Computed values

Y in place of Hf at the 180° domain wall on (010) in polar orthorhombic (Pca21) Hf0.5Zr0.5O2 (with the tetragonal pattern reversed and the polar layers in register, which is locally Pbca, cations ordered in planes that alternate along c, at +1% biaxial strain across the polar axis, charge -1, defect at (0, 0, 0) of the non-polar parent's cell, one defect per 53 Å² of wall) was studied in PBEsol on r2SCAN+rVV10 geometries (remark: not checked against measurements; uncorrected for its images' field, which can attract the wall), where its binding energy to the wall (positive if they attract) equals 0.046 eV and its size of its energy difference between the two domains equals 0.000 eV.